Computed values

compound & symmetry & case & theory & remark & net moment [μB/atom] \\
\hline
ordered NbMnRuAl$_{0.75}$Ga$_{0.25}$ & P$\bar{4}$3m & - & OFR2 & - & 0.2 \\
Fe3 Mn1 Ni2 Pt6 & C2/m & - & rev-vdW-DF2 & not the ground state & 1.4 \\
Co1 Cr1 P2 & P2$_1$/m & (010) face, 7.7 Å film & LDA & - & 0.1 \\
Ni4 Rh3 & I4/mmm & (101) face, 7.8 Å film & r2SCAN+rVV10 & - & 0.9 \\
Cl6 Cs2 Fe1 Li1 & Fm$\bar{3}$m & (110) face, 7.1 Å film & HSE12s & not the ground state & 0.5 \\
Fe8 Zn1 & I4/mmm & (100) face, 8.4 Å film & optPBE-vdW & - & 2.3 \\
Cl4 Fe1 Li1 & I$\bar{4}$ & - & HSE03 & - & 0.8 \\
Fe2 Mn1 Ni2 Pd1 & P4/mmm & (110) face, 3.7 Å film & HSE06 & - & 2.1 \\
YRuO3 & Pnma & (100) surface, 8.7 Å film & PBEsol & - & 0.0 \\
VPtSe4 & C2/m & sheet, 1 layer & BEEF-vdW & - & 0.2 \\
Hf1 Sc1 Sn1 & - & (100)-oriented film, about 8 Å thick ({110} on the underlying tetragonal axes), with Ti for the outermost Sc & PBEsol & - & 0.2 \\
Ti1 Zn3 Zr2 & - & (101)-oriented film, about 12 Å thick ({310} on the underlying cubic axes), with Mg for the outermost Zn & PBEsol & doubtful: the cells may be in different spin or electronic states, so their differences needn't come from the stated change & 0.1 \\
As2 Fe4 Sc1 & P4$_2$/mnm & (100) face, 6.9 Å film & MGGAC & - & 1.5 \\
MoO2 & - & (111) film, about 8 Å thick, with Se for the outermost O & WC & - & 0.2 \\
MoCo5 & P-62m & (10-10) surface, 3.8 Å film & vdW-DF2 & - & 1.0 \\
As2 Ba1 Ni1 Ti1 & I$\bar{4}$m2 & (100) face, 6.0 Å film & PBEsol & - & 0.2 \\